When NaMoO3 (Pm-3m) (thickness: 50) is calculated with FDTD, the VLT is 70.6 %, the solar transmittance is 46.4 % and the spectral selectivity is 1.52.